- orthorhombic GaPt2Ge (Pmn21), (1 0 1) face, sites: 1: RPA, on RPBE's structures CO adsorption energy (RPA) -0.60 eV
- orthorhombic Sn2RhMg (Cmcm), (1 1 1) face, sites: 2: RPA, on RPBE's structures CO adsorption energy (RPA) -0.67 eV
- monoclinic RuPdTe4 (P21/c), (1 0 0) face, sites: 2: RPA, on RPBE's structures CO adsorption energy (RPA) -1.45 eV
- orthorhombic platinum monogermanide, (0 1 1) face, sites: 1: RPA, on RPBE's structures CO adsorption energy (RPA) -0.35 eV
- orthorhombic Ir3RuTi2Hf2 (Amm2), (0 0 1) face, sites: 2: RPA, on RPBE's structures CO adsorption energy (RPA) -1.69 eV
- cubic PtSi2 (Fm-3m), (1 1 1) face, sites: 2: RPA, on RPBE's structures CO adsorption energy (RPA) 0.18 eV